First-principles data

According to r²SCAN, ZrMn4Al8 [I4/mmm] has an rms Fermi velocity of 3.61 10⁵ m/s, an a-axis plasma energy ħω_p of 3.48 eV, a plasma energy along the b direction of 3.48 eV and an ωp,c of 3.00 eV.

According to r²SCAN, Hf2CoAl8 [P4/mmm] has an rms Fermi velocity of 6.20 10⁵ m/s, an a-axis plasma energy ħω_p of 5.23 eV, a plasma energy along the b direction of 5.23 eV and an ωp,c of 2.25 eV.

According to r²SCAN, VNi15Al4 [R-3m] has an rms Fermi velocity of 2.00 10⁵ m/s, an a-axis plasma energy ħω_p of 2.64 eV, a plasma energy along the b direction of 2.64 eV and an ωp,c of 2.22 eV.

At the r²SCAN level, FeNi3Be2 [P4/mmm] shows an rms Fermi velocity of 6.20 10⁵ m/s, an a-axis plasma energy ħω_p of 5.79 eV, a plasma energy along the b direction of 5.79 eV and an ωp,c of 6.10 eV.

At the r²SCAN level, NdCu4Si2 [P42/mnm] shows an rms Fermi velocity of 5.25 10⁵ m/s, an a-axis plasma energy ħω_p of 3.44 eV, a plasma energy along the b direction of 3.44 eV and an ωp,c of 4.90 eV.

At the r²SCAN level, D019 MoIr3 shows an rms Fermi velocity of 5.50 10⁵ m/s, an a-axis plasma energy ħω_p of 5.50 eV, a plasma energy along the b direction of 5.50 eV and an ωp,c of 5.80 eV.

At the r²SCAN level, LaCu11Al [C2/m] shows an rms Fermi velocity of 5.35 10⁵ m/s, an a-axis plasma energy ħω_p of 3.53 eV, a plasma energy along the b direction of 4.49 eV and an ωp,c of 4.65 eV.

According to r²SCAN, TaRh6In5 [Cmmm] has an rms Fermi velocity of 5.27 10⁵ m/s, an a-axis plasma energy ħω_p of 3.19 eV, a plasma energy along the b direction of 2.42 eV and an ωp,c of 5.33 eV.

According to r²SCAN, LuIrCu [Imma] has an rms Fermi velocity of 4.50 10⁵ m/s, an a-axis plasma energy ħω_p of 4.26 eV, a plasma energy along the b direction of 3.90 eV and an ωp,c of 3.88 eV.

According to r²SCAN, ErAuAl4Si2 [R-3m] has an rms Fermi velocity of 8.50 10⁵ m/s.

According to r²SCAN, Ni7Ge [Fm-3m] has an rms Fermi velocity of 2.67 10⁵ m/s, an a-axis plasma energy ħω_p of 3.91 eV, a plasma energy along the b direction of 3.91 eV and an ωp,c of 3.91 eV.

At the r²SCAN level, EuPd2Al3 [P6/mmm] shows an rms Fermi velocity of 3.90 10⁵ m/s, an a-axis plasma energy ħω_p of 3.42 eV, a plasma energy along the b direction of 3.42 eV and an ωp,c of 4.55 eV.